First-principles data

## vanadium(III) oxyfluoride (Pnma)
r²SCAN+U shifted to the HSE06 gap results
long-wavelength index of refraction: 2.01
ion-clamped dielectric constant: 4.03
refractive index at a wavelength of 589 nm: 2.06
optical birefringence (λ → ∞): 0.166
birefringence value (Δn) at λ = 589 nm: 0.191
ν_d: 24

## C8H6O5Zn (C2/c)
r²SCAN+rVV10 shifted to the HSE06 gap results
long-wavelength index of refraction: 1.78
ion-clamped dielectric constant: 3.17
refractive index at a wavelength of 589 nm: 1.84
optical birefringence (λ → ∞): 0.348
birefringence value (Δn) at λ = 589 nm: 0.410
ν_d: 18

## C16H17AlBrNS (P-1)
r²SCAN+rVV10 shifted to the HSE06 gap results
long-wavelength index of refraction: 1.85
ion-clamped dielectric constant: 3.44
refractive index at a wavelength of 589 nm: 1.93
optical birefringence (λ → ∞): 0.507
birefringence value (Δn) at λ = 589 nm: 0.621
ν_d: 13

## YNi(SO4)(OH)3 (Pnma)
r²SCAN+U shifted to the HSE06 gap results
long-wavelength index of refraction: 1.69
ion-clamped dielectric constant: 2.87
refractive index at a wavelength of 589 nm: 1.71
optical birefringence (λ → ∞): 0.018
birefringence value (Δn) at λ = 589 nm: 0.019
ν_d: 65

## C38H32As2 (C2)
r²SCAN+rVV10 shifted to the HSE06 gap results
long-wavelength index of refraction: 1.81
ion-clamped dielectric constant: 3.27
refractive index at a wavelength of 589 nm: 1.86
optical birefringence (λ → ∞): 0.082
birefringence value (Δn) at λ = 589 nm: 0.091
ν_d: 21

## wurtzite magnesium oxide
r²SCAN shifted to the HSE06 gap results
long-wavelength index of refraction: 1.63
ion-clamped dielectric constant: 2.67
refractive index at a wavelength of 589 nm: 1.65
optical birefringence (λ → ∞): 0.014
birefringence value (Δn) at λ = 589 nm: 0.016
ν_d: 45
experiment: MgO (Fm-3m): refractive index 1.736 (visible spectrum); MgO (rocksalt, Fm-3m): electronic permittivity 2.94

## ordered Mg0.5Zn0.5O (P3m1)
r²SCAN shifted to the HSE06 gap results
long-wavelength index of refraction: 1.84
ion-clamped dielectric constant: 3.39
refractive index at a wavelength of 589 nm: 1.88
optical birefringence (λ → ∞): 0.050
birefringence value (Δn) at λ = 589 nm: 0.055
ν_d: 26

## SrMgGe2O6 (C2/c)
r²SCAN shifted to the HSE06 gap results
long-wavelength index of refraction: 1.75
ion-clamped dielectric constant: 3.05
refractive index at a wavelength of 589 nm: 1.77
optical birefringence (λ → ∞): 0.036
birefringence value (Δn) at λ = 589 nm: 0.037
ν_d: 51

## Nb3I7Cl (P3m1)
r²SCAN+rVV10 shifted to the HSE06 gap results
long-wavelength index of refraction: 2.95
ion-clamped dielectric constant: 8.70
refractive index at a wavelength of 589 nm: 3.07
optical birefringence (λ → ∞): 0.549
birefringence value (Δn) at λ = 589 nm: 0.417
optical absorption edge at 1 μm⁻¹ (direct transitions only): 1.12 eV

## SnAl4S7 (Pmn2_1)
r²SCAN shifted to the HSE06 gap results
long-wavelength index of refraction: 2.21
ion-clamped dielectric constant: 4.90
refractive index at a wavelength of 589 nm: 2.31
optical birefringence (λ → ∞): 0.046
birefringence value (Δn) at λ = 589 nm: 0.059
ν_d: 17

## β-tungsten trioxide (Pbcn)
r²SCAN shifted to the HSE06 gap results
long-wavelength index of refraction: 2.27
ion-clamped dielectric constant: 5.16
refractive index at a wavelength of 589 nm: 2.38
optical birefringence (λ → ∞): 0.116
birefringence value (Δn) at λ = 589 nm: 0.164
ν_d: 15
experiment: WO3 (P21/c): refractive index 2.3, electronic permittivity 5 (300 K), size of the birefringence 0.42 (single crystal, 298 K, maximum birefringence, modified Chaulnes method)

## C17H19NO2 (P2_1)
r²SCAN+rVV10 shifted to the HSE06 gap results
long-wavelength index of refraction: 1.78
ion-clamped dielectric constant: 3.15
refractive index at a wavelength of 589 nm: 1.83
optical birefringence (λ → ∞): 0.198
birefringence value (Δn) at λ = 589 nm: 0.245
ν_d: 18

## Al2AuCuO4 (P-6m2)
r²SCAN shifted to the HSE06 gap results
long-wavelength index of refraction: 2.48
ion-clamped dielectric constant: 6.15
refractive index at a wavelength of 589 nm: 2.76
optical birefringence (λ → ∞): 0.436
birefringence value (Δn) at λ = 589 nm: 0.712
optical absorption edge at 1 μm⁻¹ (direct transitions only): 2.83 eV

## CoCl2·4H2O (P2_1/c)
r²SCAN+U+rVV10 shifted to the HSE06 gap results
long-wavelength index of refraction: 1.63
ion-clamped dielectric constant: 2.67
refractive index at a wavelength of 589 nm: 1.65
optical birefringence (λ → ∞): 0.051
birefringence value (Δn) at λ = 589 nm: 0.055
ν_d: 54

## Cs2PbTe2O6 (R-3m)
r²SCAN shifted to the HSE06 gap results
long-wavelength index of refraction: 1.91
ion-clamped dielectric constant: 3.65
refractive index at a wavelength of 589 nm: 1.96
optical birefringence (λ → ∞): 0.120
birefringence value (Δn) at λ = 589 nm: 0.136
ν_d: 24

## C19H12CoN4O4 (Cc)
r²SCAN+rVV10 shifted to the HSE06 gap results
long-wavelength index of refraction: 1.87
ion-clamped dielectric constant: 3.52
refractive index at a wavelength of 589 nm: 1.96
optical birefringence (λ → ∞): 0.208
birefringence value (Δn) at λ = 589 nm: 0.246
optical absorption edge at 1 μm⁻¹ (direct transitions only): 2.77 eV

## vanadium monosulfide (Cmcm)
r²SCAN shifted to the HSE06 gap results
long-wavelength index of refraction: 2.99
ion-clamped dielectric constant: 8.93
refractive index at a wavelength of 589 nm: 3.30
optical birefringence (λ → ∞): 0.228
birefringence value (Δn) at λ = 589 nm: 0.319
ν_d: 6.5

## C9H7BrCuN3O2 (P-1)
r²SCAN+rVV10 shifted to the HSE06 gap results
long-wavelength index of refraction: 1.92
ion-clamped dielectric constant: 3.70
refractive index at a wavelength of 589 nm: 2.05
optical birefringence (λ → ∞): 0.512
birefringence value (Δn) at λ = 589 nm: 0.689
optical absorption edge at 1 μm⁻¹ (direct transitions only): 2.31 eV

## CsNpPuO6 (C2/m)
r²SCAN shifted to the HSE06 gap results
long-wavelength index of refraction: 2.12
ion-clamped dielectric constant: 4.50
refractive index at a wavelength of 589 nm: 2.25
optical birefringence (λ → ∞): 0.174
birefringence value (Δn) at λ = 589 nm: 0.270
optical absorption edge at 1 μm⁻¹ (direct transitions only): 2.62 eV

## HgPbLi2Br6 (R3)
r²SCAN+rVV10 shifted to the HSE06 gap results
long-wavelength index of refraction: 2.12
ion-clamped dielectric constant: 4.49
refractive index at a wavelength of 589 nm: 2.23
optical birefringence (λ → ∞): 0.057
birefringence value (Δn) at λ = 589 nm: 0.064
ν_d: 12

## Ti3Y2O9 (Pnma)
r²SCAN shifted to the HSE06 gap results
long-wavelength index of refraction: 2.24
ion-clamped dielectric constant: 5.03
refractive index at a wavelength of 589 nm: 2.33
optical birefringence (λ → ∞): 0.017
birefringence value (Δn) at λ = 589 nm: 0.020
ν_d: 20

## Fr2Rb2CdSb2 (R-3m)
r²SCAN+rVV10 shifted to the HSE06 gap results
long-wavelength index of refraction: 2.42
ion-clamped dielectric constant: 5.86
refractive index at a wavelength of 589 nm: 3.20
optical birefringence (λ → ∞): 0.548
birefringence value (Δn) at λ = 589 nm: 1.489
optical absorption edge at 1 μm⁻¹ (direct transitions only): 1.79 eV

## arsenic dioxide (P2_1/m)
r²SCAN+rVV10 shifted to the HSE06 gap results
long-wavelength index of refraction: 1.93
ion-clamped dielectric constant: 3.71
refractive index at a wavelength of 589 nm: 1.97
optical birefringence (λ → ∞): 0.251
birefringence value (Δn) at λ = 589 nm: 0.287
ν_d: 29

## NpCm2O6 (P-3m1)
r²SCAN shifted to the HSE06 gap results
long-wavelength index of refraction: 2.50
ion-clamped dielectric constant: 6.24
refractive index at a wavelength of 589 nm: 2.65
optical birefringence (λ → ∞): 0.261
birefringence value (Δn) at λ = 589 nm: 1.172
optical absorption edge at 1 μm⁻¹ (direct transitions only): 1.98 eV

## trifluorosulfonium tetrafluoroborate (Pnma)
r²SCAN+rVV10 shifted to the HSE06 gap results
long-wavelength index of refraction: 1.45
ion-clamped dielectric constant: 2.09
refractive index at a wavelength of 589 nm: 1.45
optical birefringence (λ → ∞): 0.062
birefringence value (Δn) at λ = 589 nm: 0.066
ν_d: 71

## Nb2CrCa2O8 (P-1)
r²SCAN+U shifted to the HSE06 gap results
long-wavelength index of refraction: 2.11
ion-clamped dielectric constant: 4.47
refractive index at a wavelength of 589 nm: 2.20
optical birefringence (λ → ∞): 0.101
birefringence value (Δn) at λ = 589 nm: 0.117
ν_d: 14

## Rb3Ca2US6 (C2/m)
r²SCAN+rVV10 shifted to the HSE06 gap results
long-wavelength index of refraction: 2.05
ion-clamped dielectric constant: 4.21
refractive index at a wavelength of 589 nm: 2.13
optical birefringence (λ → ∞): 0.055
birefringence value (Δn) at λ = 589 nm: 0.070
ν_d: 18

## VSr3Si2O8 (P-3m1)
r²SCAN+U shifted to the HSE06 gap results
long-wavelength index of refraction: 1.79
ion-clamped dielectric constant: 3.19
refractive index at a wavelength of 589 nm: 1.81
optical birefringence (λ → ∞): 0.028
birefringence value (Δn) at λ = 589 nm: 0.029
ν_d: 49

## Al2HgSrBr8 (R-3)
r²SCAN+rVV10 shifted to the HSE06 gap results
long-wavelength index of refraction: 1.84
ion-clamped dielectric constant: 3.39
refractive index at a wavelength of 589 nm: 1.89
optical birefringence (λ → ∞): 0.017
birefringence value (Δn) at λ = 589 nm: 0.021
ν_d: 27

## RbFrSb3 (Fmmm)
r²SCAN shifted to the HSE06 gap with spin–orbit coupling results
long-wavelength index of refraction: 3.36
ion-clamped dielectric constant: 11.3
refractive index at a wavelength of 589 nm: 2.91
optical birefringence (λ → ∞): 1.789
birefringence value (Δn) at λ = 589 nm: 1.279
optical absorption edge at 1 μm⁻¹ (direct transitions only): 0.39 eV

## ZrY2Rb2Se6 (C2/m)
r²SCAN+rVV10 shifted to the HSE06 gap results
long-wavelength index of refraction: 2.36
ion-clamped dielectric constant: 5.58
refractive index at a wavelength of 589 nm: 2.59
optical birefringence (λ → ∞): 0.197
birefringence value (Δn) at λ = 589 nm: 0.319
optical absorption edge at 1 μm⁻¹ (direct transitions only): 2.86 eV

## Sn3GeS4 (Pm)
r²SCAN+rVV10 shifted to the HSE06 gap results
long-wavelength index of refraction: 3.43
ion-clamped dielectric constant: 11.8
refractive index at a wavelength of 589 nm: 4.35
optical birefringence (λ → ∞): 0.189
birefringence value (Δn) at λ = 589 nm: 0.307
optical absorption edge at 1 μm⁻¹ (direct transitions only): 1.68 eV